{"compound": "CuZn5", "space_group": "Amm2", "method": "r2SCAN meta-GGA", "mean Cu Bader volume [Å3]": 13.1, "mean Zn Bader volume [Å3]": 13.5}
{"compound": "PbTiO₃", "space_group": "C2/c, monoclinic", "method": "r2SCAN meta-GGA", "effective mass of holes at 3° to the a-axis [m_0]": 0.92, "m_h* (∥ b) [m_0]": 2.1, "hole effective mass at 3° from the c* axis [m_0]": 2.6}
{"compound": "Ba₁₁Ta₆S₂₆", "space_group": "P1, triclinic", "method": "r2SCAN+rVV10", "density of states effective mass for electrons [m_0]": 0.59, "CB effective density of states at room temperature [cm^-3]": 1.1e+19, "E_CB2 − E_CB1 [eV]": 0.45, "effective hole mass [m_0]": 1.3, "valence-band density-of-states effective mass [m_0]": 1.8, "N_V (300 K) [cm^-3]": 6e+19}
{"compound": "C₁₀H₉N₃O₄", "space_group": "P1̄, triclinic", "method": "r2SCAN+rVV10 shifted to the HSE06 gap", "real part of the refractive index at 589 nm with the electric field 21° off the b axis": 1.59, "refractive index n at 38° from [100] (λ = 589 nm)": 1.93, "principal refractive index at 589 nm (axis inclined 31° to c)": 2.07}
{"compound": "Sc2FePdC", "space_group": "P4/mmm", "method": "r2SCAN meta-GGA", "R at λ = 450 nm [%]": 41, "R at λ = 550 nm [%]": 45, "R at λ = 633 nm [%]": 45, "R at λ = 650 nm [%]": 46}
{"compound": "La₂Mg₄RhCu", "space_group": "Amm2, orthorhombic", "method": "r2SCAN meta-GGA", "unscreened plasma frequency [eV]": 3.00, "root mean square (RMS) electron velocity on the Fermi surface [×10⁵ m/s]": 3.99, "figure of merit ρ_0λ [×10⁻¹⁶ Ω m²]": 23.3, "minimum plasma frequency [eV]": 2.08, "maximum Drude plasma frequency [eV]": 3.93, "product of resistivity and electron mean free path along the most favourable axis [×10⁻¹⁶ Ω m²]": 14.3}
{"compound": "BaY₂MnS₅", "space_group": "I4/mcm, tetragonal", "method": "r2SCAN shifted to the HSE06 gap", "refractive index at 589 nm (E ⊥ c)": 2.74, "n (E ∥ c, λ = 589 nm)": 2.80}
{"compound": "Cs₂RbCd₂Br₇", "space_group": "I4/mmm, tetragonal", "method": "r2SCAN+SOC", "magnitude of the valence-band spin splitting [meV]": 0.00, "valence-band spin-splitting strength α_v [eV Å]": 0.00, "spin splitting Δ_CB [meV]": 0.00, "spin-splitting parameter α of the conduction band [eV Å]": 0.00}
{"compound": "Sr₂CeUO₆", "space_group": "P2₁/c, monoclinic", "method": "r2SCAN+U", "mean Sr Bader volume [Å3]": 17.3, "mean Ce Bader volume [Å3]": 17.9, "mean U Bader volume [Å3]": 15.3, "mean O Bader volume [Å3]": 15.6}
{"compound": "Y₂Ga₂GeSi", "space_group": "Amm2, orthorhombic", "method": "r2SCAN meta-GGA", "imaginary part of the dielectric constant due to interband transitions at 3 eV": 21, "imaginary part of the dielectric constant due to interband transitions at 5 eV": 8.1}
{"compound": "La₆CoIrSn₂", "space_group": "C2/m, monoclinic", "method": "r2SCAN meta-GGA", "lightness (L*)": 76, "redness (a*)": 0.00, "b* value": -2, "CIELAB chroma": 2}
{"compound": "BaAu₂Zn₅", "space_group": "Immm, orthorhombic", "method": "r2SCAN meta-GGA", "44 component of the elastic stiffness tensor in Voigt notation [GPa]": 15.3, "55 component of the elastic stiffness tensor in Voigt notation [GPa]": 23.2, "66 component of the elastic stiffness tensor in Voigt notation [GPa]": 26.6}
{"compound": "Tl₃RhO₆", "space_group": "R3̄, rhombohedral", "method": "r2SCAN meta-GGA", "R at λ = 450 nm [%]": 27, "R at λ = 550 nm [%]": 32, "R at λ = 633 nm [%]": 32, "R at λ = 650 nm [%]": 32}
{"compound": "CoZn₄", "space_group": "I4/m, tetragonal", "method": "r2SCAN meta-GGA", "unscreened plasma frequency [eV]": 5.14, "root mean square (RMS) electron velocity on the Fermi surface [×10⁵ m/s]": 10.2, "figure of merit ρ_0λ [×10⁻¹⁶ Ω m²]": 21.3, "minimum plasma frequency [eV]": 5.06, "maximum Drude plasma frequency [eV]": 5.28, "product of resistivity and electron mean free path along the most favourable axis [×10⁻¹⁶ Ω m²]": 20.3}
{"compound": "SrAcTcN₄", "space_group": "P2₁/m, monoclinic", "method": "r2SCAN meta-GGA", "m_h* (∥ b) [m_0]": 3.2, "effective mass of holes at 3° to the a-axis [m_0]": 4.7, "hole effective mass at 3° from the c* axis [m_0]": 9.3}
{"compound": "TlRa₂Ca₃Cu₄O₁₁", "space_group": "Pmm2, orthorhombic", "method": "r2SCAN meta-GGA", "mean Tl Bader volume [Å3]": 19.0, "mean Ra Bader volume [Å3]": 24.8, "mean Ca Bader volume [Å3]": 11.0, "mean Cu Bader volume [Å3]": 10.8, "mean O Bader volume [Å3]": 12.9}